RPBE run on Cl substituting for Ti at the metastable form of the coincidence interface of C54 TiSi2(001) with N-terminated wurtzite AlN(000-1), one solute atom per 0.79 nm², matched at 4:9 surface cells, rotated by 0.1°, AlN strained by 2.5% and 1.9%, with a the shortest axis and c the longest (remark: the same calculation in r2SCAN missed its lab check; an idealized interface, with no sites tried inside the AlN; the clean interface may be only metastable; a lower, rearranged form isn't counted; the conductor would break within itself first) finished: Rice-Wang change in the work of separation per solute atom (negative if embrittling) (solute on the TiSi2 fracture surface) = -2.26 eV
RPBE run on Cl substituting for Al at the metastable form of the coincidence interface of RuAl(110) with O-terminated α-quartz SiO2(0001), A = 1.26 nm² per solute, coincidence lattice of 10:6 surface meshes, azimuthal rotation 0°, SiO2 strained by 1.1% and -1% (remark: the same calculation in r2SCAN missed its lab check; an idealized interface, with no sites tried inside the SiO2; the partner has distorted; the clean interface may be only metastable; the host has moments that may be an artifact; the interface was relaxed in a higher electronic state; the conductor would break within itself first; the fracture surfaces are metastable; the bare oxygen-rich face may have a lower form) finished: Rice-Wang change in the work of separation per solute atom (negative if embrittling) (solute on the RuAl fracture surface) = -1.54 eV
r²SCAN run on Mo Σ7 (321)[-111] symmetric tilt GB (bcc) containing Zr, areal solute density 1/0.93 nm⁻² (remark: only its sign was checked against measurements) finished: Rice-Wang change in the work of separation per solute atom (negative if embrittling) (solute left where the cleavage finds it) = 0.01 eV, change in the work of separation per area (solute left where the cleavage finds it) = 0.00 J/m²
GGA-PBEsol run on hydrogen at the coincidence-lattice interface between Ru(0001) and the Ta-terminated (0001) face of WC-type TaN, A = 1.01 nm² per solute, coincidence lattice of 16:13 surface meshes, azimuthal rotation 13.9°, TaN strained by 2.2% and 2.2% (remark: the same calculation in r2SCAN missed its lab check; an idealized interface, with no sites tried inside the TaN; the conductor would break within itself first) finished: Rice-Wang change in the work of separation per solute atom (negative if embrittling) (solute on the Ru fracture surface) = -0.49 eV
RPBE run on interstitial oxygen at the Σ3 (112)[1-10] symmetric tilt GB in RuAl (CsCl structure type), areal solute density 1/0.87 nm⁻² (remark: not checked against measurements) finished: Rice-Wang change in the work of separation per solute atom (negative if embrittling) (solute left where the cleavage finds it) = -2.16 eV
RPBE run on H at the Σ13 (320) symmetric tilt grain boundary about [001] in fcc Cu, areal solute density 1/0.69 nm⁻² (remark: only its sign in r2SCAN was checked against measurements) finished: Rice-Wang change in the work of separation per solute atom (negative if embrittling) (solute at its most stable site on either fracture surface) = -0.40 eV
r²SCAN run on Al at the hcp Ru Σ13 (31-40)[0001] symmetric tilt boundary, areal solute density 1/0.83 nm⁻² (remark: only its sign was checked against measurements; the host has moments that may be an artifact) finished: Rice-Wang change in the work of separation per solute atom (negative if embrittling) (solute at its most stable site on either fracture surface) = -0.70 eV, change in the work of separation per area (solute at its most stable site on either fracture surface) = -0.13 J/m²
r²SCAN run on Al replacing Si at the (114)[1-10] STGB in C11b WSi2, areal solute density 1/0.82 nm⁻² (remark: not checked against measurements) finished: Rice-Wang change in the work of separation per solute atom (negative if embrittling) (solute at its most stable site on either fracture surface) = 0.15 eV, change in the work of separation per area (solute at its most stable site on either fracture surface) = 0.03 J/m², free-surface segregation energy from a substitutional site in bulk WSi2 (negative if bound) (solute at its most stable site on either fracture surface) = 0.13 eV
RPBE run on nitrogen interstitial at the coincident-site interface joining the tetragonal polymorph of MoSi2(110) to the Ti-terminated TiN(111) face, A = 0.71 nm² per solute, coincidence lattice of 4:9 surface meshes, azimuthal rotation 0.1°, TiN strained by 0.9% and 0.6% (remark: the same calculation in r2SCAN missed its lab check; an idealized interface, with no sites tried inside the TiN; the conductor would break within itself first) finished: Rice-Wang change in the work of separation per solute atom (negative if embrittling) (solute on the MoSi2 fracture surface) = -0.84 eV
RPBE run on O on an interstitial site at the (211) twin boundary in C11b-structured MoSi2, areal solute density 1/0.85 nm⁻² (remark: not checked against measurements) finished: Rice-Wang change in the work of separation per solute atom (negative if embrittling) (solute at its most stable site on either fracture surface) = -3.00 eV
GGA-PBEsol run on Co segregant at the Ti-terminated Cu(111)/TiN(111) coincidence interface, A = 0.66 nm² per solute, coincidence lattice of 4:3 surface meshes, azimuthal rotation 30°, TiN strained by -2.4% and -2.4% (remark: the same calculation in r2SCAN missed its lab check; an idealized interface, with no sites tried inside the TiN; the conductor would break within itself first) finished: Rice-Wang change in the work of separation per solute atom (negative if embrittling) (solute on the TiN fracture surface) = 0.54 eV
r²SCAN run on interstitial N at the Σ3 (111)[1-10] symmetric tilt grain boundary in CsCl-type RhAl, one solute atom per 0.61 nm² (remark: not checked against measurements; the fracture surfaces are metastable) finished: Rice-Wang change in the work of separation per solute atom (negative if embrittling) (solute at its most stable site on either fracture surface) = -1.55 eV, change in the work of separation per area (solute at its most stable site on either fracture surface) = -0.40 J/m², free-surface segregation energy from an interstitial site in bulk RhAl (negative if bound) (solute at its most stable site on either fracture surface) = -2.83 eV